First-principles data

formula & case & theory & remark & segregation energy from a substitutional site in bulk Cu (negative if bound) [eV] \\
\hline
Pd-doped Cu Σ5 (310)[001] symmetric tilt grain boundary (fcc) & X_Cu substitutional at the GB, distance to GB plane 2.7 Å, one X atom per 0.81 nm² & r2SCAN meta-GGA & this method missed its lab check & 0.03 \\
Zr segregant at the Ti-terminated Cu(111)/TiN(111) coincidence interface & solute on the most open Cu site, one per 0.66 nm², 4:3 cell match, 30° rotation, TiN strain -2.4% and -2.4% & r2SCAN meta-GGA & not checked against measurements; an idealized interface, with no sites tried inside the TiN & -0.15 \\